| crystal | symmetry | experiment | theory | result |
|---|---|---|---|---|
| orthorhombic Cs1 Np1 Pt1 S3 | Cmcm, #63 | - | r²SCAN+rVV10 | net magnetization 0.20 T; DOS spin polarization at EF 40 % |
| Fe3NiPt12 | P4/mmm | - | r2SCAN meta-GGA | net magnetization 0.79 T; DOS spin polarization at EF -15 % |
| cubic Cr4 In1 S8 | F-43m, #216 | - | r2SCAN meta-GGA | net magnetization 0.50 T; DOS spin polarization at EF 100 % |
| rhombohedral Ce3 K3 S8 Ti1 | R-3m, #166 | - | r²SCAN+rVV10 | net magnetization 0.083 T; DOS spin polarization at EF 100 % |
| monoclinic Cl6 Mn1 Sr1 | C2/c, #15 | - | r²SCAN+U+rVV10 | net magnetization 0.18 T |
| monoclinic Cr1 K2 Mn1 N4 | C2, #5 | - | r2SCAN meta-GGA | net magnetization 0.10 T; DOS spin polarization at EF 29 % |
| orthorhombic Al1 Co2 Y6 | Immm, #71 | - | r2SCAN meta-GGA | net magnetization 0.017 T; DOS spin polarization at EF -11 % |
| Na4InPu3S8 | R-3m | - | r2SCAN meta-GGA | net magnetization 0.47 T; DOS spin polarization at EF 93 % |
| tetragonal Cl5 K2 Ni1 | I4mm, #107 | - | r²SCAN+U+rVV10 | net magnetization 0.055 T |
| Rb3Pa3US8 | R-3m | - | r²SCAN+rVV10 | net magnetization 0.21 T; DOS spin polarization at EF 100 % |
| monoclinic Np2 S5 Sr1 | P21/c, #14 | - | r2SCAN meta-GGA | net magnetization 0.38 T |
| monoclinic Ce1 Li2 S4 Sn1 | P2/m, #10 | - | r2SCAN meta-GGA | net magnetization 0.052 T; DOS spin polarization at EF 66 % |
| Zr2TiV | Fm-3m | - | r2SCAN meta-GGA | net magnetization 0.048 T; DOS spin polarization at EF -39 % |
| orthorhombic Cr1 Hf1 Mn1 | Imma, #74 | - | r2SCAN meta-GGA | net magnetization 0.012 T; DOS spin polarization at EF 6 % |
| orthorhombic B1 Fe2 | Fddd, #70 | B1 Fe2 (tetragonal, I4/mcm): saturation magnetisation = 1.596 T (293 K) | r2SCAN meta-GGA | net magnetization 2.00 T; DOS spin polarization at EF -53 % |
| rhombohedral K2 O12 Sc1 Te3 | R-3m, #166 | - | r2SCAN meta-GGA | net magnetization 0.043 T; DOS spin polarization at EF -99 % |
| tetragonal Nb1 O6 Sr2 Ti1 | P4/mmm, #123 | - | r²SCAN+U | net magnetization 0.024 T; DOS spin polarization at EF 11 % |
| monoclinic Ce6 Mg2 Pu1 | C2/m, #12 | - | r2SCAN meta-GGA | net magnetization 0.18 T; DOS spin polarization at EF 33 % |
| monoclinic Rh1 Y2 | C2/m, #12 | - | r2SCAN meta-GGA | net magnetization 0.049 T; DOS spin polarization at EF 1 % |
| tetragonal Au1 Mg4 Y5 | P4/mmm, #123 | - | r2SCAN meta-GGA | net magnetization 0.034 T; DOS spin polarization at EF 2 % |
| monoclinic La1 O6 U2 | P21, #4 | - | r²SCAN+U | net magnetization 0.28 T |
| monoclinic Fe1 Ni3 Zn1 | C2/m, #12 | - | r2SCAN meta-GGA | net magnetization 0.95 T; DOS spin polarization at EF -46 % |
| monoclinic Br6 Cs1 Tc1 | C2/m, #12 | - | r²SCAN+rVV10 | net magnetization 0.099 T; DOS spin polarization at EF 45 % |
| trigonal Cl8 Cs1 Mn2 Sr1 | P-3, #147 | - | r²SCAN+U+rVV10 | net magnetization 0.30 T; DOS spin polarization at EF 100 % |